Simulation summary

Calculations on an oxygen monovacancy paired with hydrogen at an interstitial site in monoclinic O2Zr (charge state 0, 3-fold coordinated O site, C1 symmetry) with HSE06 at r²SCAN's lattice (remark: the H fills the vacancy) yield a mean distance from H to 3 Zr neighbours (for the defect's H) of 2.143 Å.